crystal & symmetry & system & theory & remark & highest Γ-point phonon frequency [1/cm] & observed \\
\hline
monoclinic HfSe$_3$ & P2$_1$/m, #11 & under uniaxial strain of -1.5% in the [010] direction & rVV10 & doubtful: the smearing may have much effect on the result; without LO-TO splitting & 255 & unstrained HfSe3 (P21/m): highest zone-centre phonon = 295 cm⁻¹ (298 K, Ag mode, Raman) \\